DFT results

LDA on r2SCAN+rVV10 geometries gives Zr in place of Hf at the 180° domain wall on (010) in polar orthorhombic (Pca21) Hf0.5Zr0.5O2 (with the tetragonal pattern kept and the polar layers in register, cations ordered in planes that alternate along c, at -1% biaxial strain across the polar axis, charge 0, defect at (0, 0, 0) of the non-polar parent's cell, one defect per 53 Å² of wall, wall moving with oxygen staying in its cation tetrahedron) (remark: not checked against measurements) an overall energy barrier for the domain wall to pass the defect, easier direction of 0.055 eV and an overall activation energy for the domain wall to cross the defect, harder direction of 0.063 eV.